Calculated properties

[r²SCAN] MnRuP [P-62m, hexagonal]: interband ε2 (3 eV) = 22, interband ε2 (5 eV) = 8.1
[r²SCAN+U] Cu6TaO8 [F222, orthorhombic]: formation energy = -1.2 eV/atom
[r²SCAN] Zr4Ta3 [I4/mmm, tetragonal]: formation energy = 0.1 eV/atom
[r²SCAN] ZrPd6Pt [P4/mmm]: mean Bader basin volume (Zr) = 12.2 Å³, mean Bader basin volume (Pd) = 15.7 Å³, mean Bader basin volume (Pt) = 17.5 Å³